Calculated properties

Zr-Ti-Pb-Ga compound Zr2Ti2PbGa (I4mm) by MACE-MPA-0 (machine-learned potential) => formation energy -0.31 eV/atom
Ir-Rh compound IrRh (R-3m) by r²SCAN => density of electronic states g(E) within roughly 0.4 eV on either side of the Fermi level 1.129 states/eV per atom
Ba2Ca2Au4As3P (Cm) by r²SCAN (remark: without LO-TO splitting) => top zone-centre optical mode 262 cm⁻¹
vanadium indium gallium carbide V4InGaC2 (P-6m2) by r²SCAN => room-temperature resistivity 27.9 uOhm cm
Cu4SiP (R-3m) by PET-OMat-S (machine-learned potential) => V/N 13.9 A^3/atom
CuAu-I-type MnPd, biaxial ε∥ = +1%, (001) plane by LDA => net magnetic moment μ 0.00 μ_B/atom
iridium cobalt silicide IrCoSi2 (Pmn21) by SCAN => density of electronic states g(E) within roughly 0.2 eV on either side of the Fermi level 0.331 states/eV per atom
Li4SSe (R-3m) by PBEsol => Debye temperature (elastic) 459.9 K
SnVS4 (P2/m) by HSE06+D3(BJ) (remark: doubtful: the cell isn't fully relaxed) => V/N 19.5 A^3/atom
francium rubidium hydride Fr2RbH3 (I4/mmm), biaxial ε∥ = -1%, (100) plane by revTPSS => V/N 31.4 A^3/atom
Ca-Cu compound CaCu (Cmcm) by PBEsol (remark: without LO-TO splitting) => top zone-centre optical mode 201 cm⁻¹
Li-Zn-Ga-Al compound LiZn2GaAl (I-4m2) by r²SCAN+SOC => formation energy -0.05 eV/atom